Simulation summary

formula	system	method	d(Sn–O) for the bond to the leaving group [Å]	imaginary frequency (absolute value) [cm^-1]	Sn···F distance for the bond being formed [Å]	angle between the forming bond and the leaving-group bond [deg]
first transition state of Sn-O bond breaking in the aqueous etching of SnO2 by HF (modeled with the Sn(OH)3-OSn(OH)3 cluster)	6 further explicit waters, etchant at 1 mol/L, a path on which the metal first binds the new group; at this point: Sn-F forms and 2 H transfers	B3LYP-D4/C-PCM	2.122	48	3.197	91